Calculated properties

Within harmonic transition-state theory on r2SCAN+rVV10//rev-vdW-DF2, the reaction MoCl5* → MoCl4* + Cl* on Mo(110) precovered with 10.7 O per nm² (1.12 nm² cell) (remark: the same calculation in rev-vdW-DF2 missed its lab check on clean surfaces' barriers; it may split as it lands; a ligand has nearly left the adsorbed molecule; the layer has a lower arrangement that the search missed; the layer rearranges into a higher form than its reference, and a lower one may exist; further bonds break past the saddle) is found to have a log10 of the reverse rate constant in s⁻¹ at 300 °C, per site at unit coverages of -7.3.
HfCl3(O2CH)⁻(g) → HfCl3⁻(g) + O2CH(g) was studied in ωB97M-V//ωB97X-D3(BJ) (remark: not checked against measurements), where its fragmentation energy at 0 K equals 5.38 eV.
Within DD-RSH-CAM, yttrium substituting for strontium in cubic SrTiO3 is found to have a d_NN(Y–O) at q = +1 of 2.28 Å, a distance of the Y atom from the lattice site, charge +1 of 0.38 Å, a d_NN(Y–O) at q = 0 of 2.33 Å and a distance of the Y atom from the lattice site, charge 0 of 0.33 Å.
The reaction C6H6N* + H* → aniline at a full inhibitor layer of aniline (bound by aniline + OH* → C6H6N* + H2O; 4.5 per nm²) on non-crystalline Al2O3 with 7.2 surface OH groups per square nanometer (lateral cell area: 1.11 nm²) was studied in transition-state theory on ωB97M-V//r2SCAN+rVV10 (remark: r2SCAN+rVV10 missed its lab check on layers' densities and losses; one patch of a glass that a learned potential made; the loss may only thin the layer; the slab has a lower form), where its log10 of the net turnover frequency in s⁻¹ at 150 °C, neglecting competing reactions equals -1.8, its log10 of the net turnover frequency in s⁻¹ at 250 °C, neglecting competing reactions equals 2.1, its log10 of the net turnover frequency in s⁻¹ at 350 °C, neglecting competing reactions equals 4.8 and its log10 of the net turnover frequency in s⁻¹ at 450 °C, neglecting competing reactions equals 6.7.